DFT results

- Zr3CN2 [P-3m1, No. 164]: rSCAN density of states within about 0.2 eV of the Fermi energy 0.294 states/eV per atom
- La2AuAg3 [Pmm2, No. 25], external pressure of 1 GPa: LDA density of states within about 0.2 eV of the Fermi energy 0.834 states/eV per atom
- PbSiC3 [R-3m, No. 166]: r²SCAN-L density of states within about 0.2 eV of the Fermi energy 0.119 states/eV per atom
- NiAu4Ag [P4/mmm, No. 123]: GGA-PBEsol density of states within about 0.2 eV of the Fermi energy 0.463 states/eV per atom, G_Hill 34.33 GPa, E_Hill 96.46 GPa, C11 203.9 GPa, C12 143.8 GPa, C13 159.7 GPa
- L12 FePd3 [Pm-3m, No. 221], external pressure of 7.5 GPa: HSE density of states within about 0.2 eV of the Fermi energy 0.351 states/eV per atom, spin polarization near the Fermi level -37.45 %, max. atomic spin moment ms 3.818 μ_B; vs expt.: FePd3 (Pm-3m) at ambient pressure: ordered moment = 3 μB (for Fe, atomically ordered, neutron diffraction)
- CrLi8 [I4/mmm, No. 139], constrained to the CrAu8 lattice: AM05 density of states within about 0.2 eV of the Fermi energy 0.419 states/eV per atom, spin polarization near the Fermi level -11.24 %, max. atomic spin moment ms 3.967 μ_B
- RhNiSi2 [P4mm, No. 99]: GGA-PBEsol density of states within about 0.2 eV of the Fermi energy 0.343 states/eV per atom, mean Fermi velocity ⟨vF⟩ 5.031 10⁵ m/s, isotropically averaged Drude plasma energy 4.653 eV, ħω_p,ab 4.389 eV, ħω_p,c 5.141 eV, ⟨ρλ⟩ (orientational average) 13.30 10⁻¹⁶ Ω m²
- Mo2Al3 [Fdd2, No. 43]: WC density of states within about 0.2 eV of the Fermi energy 0.685 states/eV per atom
- K2WOCl5 [I4mm, No. 107], constrained to the Rb2WOCl5 lattice: r²SCAN density of states within about 0.2 eV of the Fermi energy 0.442 states/eV per atom
- Y2Zn [I4/mcm, No. 140]: optB86b-vdW density of states within about 0.2 eV of the Fermi energy 1.834 states/eV per atom
- SrPd2GeP [I4mm, No. 107]: r²SCAN+SOC density of states within about 0.2 eV of the Fermi energy 0.420 states/eV per atom
- Ti2Se3 [R-3c, No. 167]: PBEsol+SOC density of states within about 0.2 eV of the Fermi energy 0.795 states/eV per atom